First-principles data

An In atom (bonded to 5 O; 3.61 Å from the defect) at an O vacancy (charge +2; the missing O was bonded to 2 Ga and 1 Zn; nearest metals Ga at 2.5 Å, Zn at 2.7 Å, Ga at 2.7 Å, Ga at 2.9 Å and Ga at 3.1 Å) in amorphous phase of In-Ga-Zn-O with 1:2:1 cation stoichiometry was studied in LAK on r2SCAN geometries (remark: such values missed their lab check, which had only other elements; a learned potential made the glass), where its ¹¹⁵In C_Q equals -104 MHz. An In atom (bonded to 5 O; 3.35 Å from the defect) at interstitial H (charge -1; as H on metal; nearest metals In at 1.9 Å, In at 2.1 Å, In at 2.9 Å, In at 3.3 Å and In at 3.4 Å) in amorphous In2O3 was studied in LAK on r2SCAN geometries (remark: such values missed their lab check, which had only other elements; a learned potential made the glass; usually not the lowest form at this charge), where its ¹¹⁵In C_Q equals 183 MHz. An In atom (bonded to 6 O; 3.81 Å from the defect) at an O vacancy with one H 4.0 Å away (charge -1; as H on metal; the missing O was bonded to 2 In and 2 Zn; the metals nearest to the vacant site are Ga at 1.6 Å, In at 1.6 Å, Zn at 2.1 Å, Ga at 3.2 Å and Zn at 3.4 Å) in amorphous In-Ga-Zn oxide (In:Ga:Zn = 3:1:1) was studied in HSE06 on r2SCAN geometries (remark: such values missed their lab check, which had only other elements; a learned potential made the glass; it may ionize in a larger cell; metals trap two of the electrons, and in HSE06 such forms are almost never as stable as charge +1), where its ¹¹⁵In C_Q equals 171 MHz. Within r²SCAN, an In atom (with a share of the trapped electrons; neighbours O at 2.07, 2.12 and 2.17 Å; nearest metal In at 2.77 Å; 1.47 Å from the defect) at an O vacancy with one H 2.6 Å away (charge -1; as H on metal; the missing O was bonded to 3 In; the metals nearest to the vacant site are In at 1.5 Å, In at 2.0 Å, In at 2.3 Å, Ga at 3.1 Å and Zn at 3.2 Å) in amorphous phase of In-Ga-Zn-O with 2:3:1 cation stoichiometry (remark: such values missed their lab check, which had only other elements; a learned potential made the glass; metals trap two of the electrons, and in HSE06 such forms are almost never as stable as charge +1) is found to have a ¹¹⁵In C_Q of -216 MHz and a quadrupole asymmetry parameter η of 0.29. An In atom (bonded to 6 O at 2.05 to 2.31 Å) in amorphous oxide of In and Ga in the atomic ratio 3:1 (pristine, quenched model 7) was studied in r2SCAN with semicore states (remark: such values missed their lab check, which had only other elements; a learned potential made the glass), where its ¹¹⁵In C_Q equals 272 MHz. An In atom (bonded to 6 O; 3.30 Å from the defect) at an O vacancy (charge +2; the missing O was bonded to 3 Ga; nearest metals Ga at 2.2 Å, Ga at 2.5 Å, Ga at 2.6 Å, Ga at 2.8 Å and Ga at 3.1 Å) in amorphous In-Ga oxide (In:Ga = 2:1) was studied in r²SCAN (remark: such values missed their lab check, which had only other elements; a learned potential made the glass; the structure isn't a minimum in HSE06; the sign means little, as η is near 1), where its ¹¹⁵In C_Q equals 155 MHz and its quadrupole asymmetry parameter η equals 1. An In atom (bonded to 5 O; to 6 O without the defect; 2.70 Å from the defect) at an O vacancy (charge +2; the missing O was bonded to 3 In and 1 Ga; nearest metals In at 2.4 Å, In at 2.5 Å, Ga at 2.7 Å, In at 2.7 Å and Ga at 3.2 Å) in amorphous In-Ga oxide (In:Ga = 1:1) was studied in HSE06 on r2SCAN geometries (remark: such values missed their lab check, which had only other elements; a learned potential made the glass; the structure isn't a minimum in HSE06), where its ¹¹⁵In C_Q equals -128 MHz. An In atom (bonded to 5 O; 2.69 Å from the defect) at interstitial H (charge -1; as a hydroxyl; nearest metals Ga at 2.6 Å, In at 2.7 Å, In at 2.8 Å, In at 3.0 Å and In at 3.4 Å) in amorphous phase of In-Ga-Zn-O with 3:2:1 cation stoichiometry was studied in r²SCAN (remark: such values missed their lab check, which had only other elements; a learned potential made the glass; it may ionize in a larger cell; metals trap two of the electrons, and in HSE06 such forms are almost never as stable as charge +1), where its ¹¹⁵In C_Q equals -315 MHz and its quadrupole asymmetry parameter η equals 0.86. Within LAK on r2SCAN geometries, an In atom (neighbours O at 2.06, 2.16, 2.19 and 2.25 Å; H at 1.76 Å; nearest metal Zn at 3.12 Å; 1.76 Å from the defect) at interstitial H (charge -1; as H on metal; nearest metals In at 1.8 Å, In at 2.8 Å, Zn at 2.9 Å, Ga at 3.2 Å and In at 3.2 Å) in amorphous phase of In-Ga-Zn-O with 10:1:1 cation stoichiometry (remark: such values missed their lab check, which had only other elements; a learned potential made the glass; usually not the lowest form at this charge; includes a lasting rearrangement of the glass) is found to have a ¹¹⁵In C_Q of -273 MHz and a quadrupole asymmetry parameter η of 0.46. An In atom (bonded to 5 O; 3.23 Å from the defect) at an O vacancy holding one H (charge +1; as H on metal; the missing O was bonded to 4 In; nearest metals In at 2.0 Å, In at 2.3 Å, In at 2.5 Å, In at 2.9 Å and Zn at 3.4 Å) in amorphous oxide of In and Zn in the atomic ratio 5:1 was studied in r²SCAN (remark: such values missed their lab check, which had only other elements; a learned potential made the glass), where its ¹¹⁵In C_Q equals 177 MHz and its quadrupole asymmetry parameter η equals 0.38. Within r2SCAN with semicore states, an In atom (bonded to 5 O at 2.07 to 2.28 Å) in amorphous In-Zn oxide (In:Zn = 2:1) (defect-free, quenched sample 6) (remark: such values missed their lab check, which had only other elements; a learned potential made the glass) is found to have a ¹¹⁵In C_Q of -245 MHz. An In atom (bonded to 5 O; 3.25 Å from the defect) at an O vacancy holding two H (charge +2; as one H on metal and a hydroxyl; the missing O was bonded to 1 In and 3 Zn; nearest metals Zn at 1.7 Å, In at 1.9 Å, Zn at 2.2 Å, Zn at 2.7 Å and In at 3.3 Å) in amorphous In-Zn oxide (In:Zn = 1:2) was studied in LAK on r2SCAN geometries (remark: such values missed their lab check, which had only other elements; a learned potential made the glass), where its ¹¹⁵In C_Q equals 282 MHz. An In atom (bonded to 6 O at 2.11 to 2.43 Å) in amorphous oxide of In and Ga in the atomic ratio 1:5 (pristine, quenched model 6) was studied in LAK on r2SCAN geometries (remark: such values missed their lab check, which had only other elements; a learned potential made the glass), where its ¹¹⁵In C_Q equals -152 MHz. Within r²SCAN, an In atom (bonded to 6 O; 3.96 Å from the defect) at interstitial H (charge +1; as a hydroxyl; nearest metals Zn at 2.5 Å, In at 2.6 Å, In at 2.6 Å, In at 3.3 Å and Zn at 3.4 Å) in amorphous In-Ga-Zn oxide (In:Ga:Zn = 4:1:1) (remark: such values missed their lab check, which had only other elements; a learned potential made the glass) is found to have a ¹¹⁵In C_Q of 178 MHz and a quadrupole asymmetry parameter η of 0.66. Within r²SCAN, an In atom (bonded to 6 O; 3.87 Å from the defect) at an O vacancy (charge 0; the missing O was bonded to 1 In and 3 Ga; nearest metals Ga at 1.6 Å, Ga at 1.7 Å, Ga at 2.3 Å, In at 2.7 Å and Ga at 3.2 Å) in amorphous oxide of In and Ga in the atomic ratio 1:2 (remark: such values missed their lab check, which had only other elements; a learned potential made the glass; the sign means little, as η is near 1) is found to have a ¹¹⁵In C_Q of -105 MHz and a quadrupole asymmetry parameter η of 0.95. An In atom (bonded to 6 O; 2.65 Å from the defect) at interstitial H (charge -1; as H on metal; nearest metals Zn at 1.7 Å, Ga at 1.8 Å, In at 2.6 Å, Ga at 3.0 Å and Zn at 3.0 Å) in amorphous In-Ga-Zn oxide (In:Ga:Zn = 2:1:3) was studied in LAK on r2SCAN geometries (remark: such values missed their lab check, which had only other elements; a learned potential made the glass; usually not the lowest form at this charge), where its ¹¹⁵In C_Q equals -219 MHz.